First-principles data

CuMo$_{2}$O$_{7}$ (C2) by DFT (r2SCAN) -> shear modulus G 38 GPa, tensile modulus 98 GPa
TlPbO$_{3}$ (R$\bar{3}$) by DFT (r2SCAN) -> shear modulus G 33 GPa, tensile modulus 89 GPa
CdBe$_{2}$Te$_{3}$ (Cc) by r²SCAN+rVV10 -> shear modulus G 29 GPa, tensile modulus 73 GPa
clinopyroxene ZnSiO3 (C2/c) by DFT (r2SCAN) -> shear modulus G 52 GPa, tensile modulus 130 GPa
Mg$_{4}$Pt$_{7}$Ga$_{6}$ (Im$\bar{3}$m) by DFT (r2SCAN) -> shear modulus G 49 GPa, tensile modulus 131 GPa
BaCu$_{2}$O$_{4}$ (Cmmm) by r²SCAN+U -> shear modulus G 25 GPa, tensile modulus 67 GPa
Zr4BN3 (Pm-3m) by DFT (r2SCAN) -> shear modulus G 160 GPa, tensile modulus 390 GPa
BeAl$_{2}$GeN$_{4}$ (Pmn2$_{1}$) by DFT (r2SCAN) -> shear modulus G 139 GPa, tensile modulus 340 GPa
zinc-blende cobalt mononitride by DFT (r2SCAN) -> shear modulus G 55 GPa, tensile modulus 151 GPa
NaMgP (P6$_{3}$mc) by DFT (r2SCAN) -> shear modulus G 33 GPa, tensile modulus 80 GPa
Zn4NiS5 (C2) by DFT (r2SCAN) -> shear modulus G 30 GPa, tensile modulus 79 GPa
Mg$_{2}$CuAl$_{3}$ (P6$_{3}$/mmc) by DFT (PBEsol) -> shear modulus G 39 GPa, tensile modulus 101 GPa
β-NaFeO2-type lithium thioindate by DFT (r2SCAN) -> shear modulus G 18 GPa, tensile modulus 46 GPa
Ti$_{3}$NbW$_{2}$C$_{6}$ (C2/m) by DFT (PBEsol) -> shear modulus G 217 GPa, tensile modulus 531 GPa
CdVO3 (P-1) by r²SCAN+U -> shear modulus G 52 GPa, tensile modulus 140 GPa
Hf$_{3}$Ta$_{4}$Mo$_{4}$Re (R3m) by DFT (r2SCAN) -> shear modulus G 80 GPa, tensile modulus 212 GPa
PbDyBi$_{3}$Si$_{3}$O$_{13}$ (P3) by DFT (r2SCAN) -> shear modulus G 40 GPa, tensile modulus 104 GPa
SrPbNdCoTi2O9 (P3c1) by r²SCAN+rVV10 -> shear modulus G 91 GPa, tensile modulus 237 GPa
Sc$_{3}$BiSb$_{2}$ (Immm) by DFT (r2SCAN) -> shear modulus G 39 GPa, tensile modulus 99 GPa
InSnSb9 (R3m) by r²SCAN+rVV10 -> shear modulus G 25 GPa, tensile modulus 62 GPa
YMnGa (Imma) by DFT (r2SCAN) -> shear modulus G 51 GPa, tensile modulus 123 GPa
magnesium orthogermanate (Mg$_{2}$GeO$_{4}$) (Fd$\bar{3}$m) by DFT (r2SCAN) -> shear modulus G 109 GPa, tensile modulus 272 GPa; vs experimental value: shear modulus = 110 GPa (spinel, single crystal, 298 K)
HgIn$_{2}$Te$_{4}$ (R3) by DFT (r2SCAN) -> shear modulus G 11 GPa, tensile modulus 28 GPa
cobalt monogermanide (CoGe) (P6/mmm) by DFT (r2SCAN) -> shear modulus G 106 GPa, tensile modulus 265 GPa
Hf$_{2}$BeB$_{3}$ (Fmmm) by DFT (r2SCAN) -> shear modulus G 218 GPa, tensile modulus 491 GPa
Hf$_{3}$Se$_{4}$ (P6$_{3}$/m) by DFT (r2SCAN) -> shear modulus G 39 GPa, tensile modulus 99 GPa
La$_{4}$Sc$_{3}$AlO$_{12}$ (P$\bar{1}$) by DFT (r2SCAN) -> shear modulus G 90 GPa, tensile modulus 230 GPa
SnGe$_{2}$Te$_{3}$ (Cm) by r²SCAN+rVV10 -> shear modulus G 26 GPa, tensile modulus 63 GPa
Cu2O(SeO3) (P21/c) by r²SCAN+U -> shear modulus G 30 GPa, tensile modulus 78 GPa
MoO(OH) (Pmn2$_{1}$) by r²SCAN+U -> shear modulus G 64 GPa, tensile modulus 169 GPa
Sc$_{4}$SbS$_{3}$ (P6$_{3}$/mmc) by DFT (r2SCAN) -> shear modulus G 57 GPa, tensile modulus 143 GPa
Li$_{4}$RhN$_{2}$ (P6$_{3}$/mmc) by DFT (r2SCAN) -> shear modulus G 52 GPa, tensile modulus 126 GPa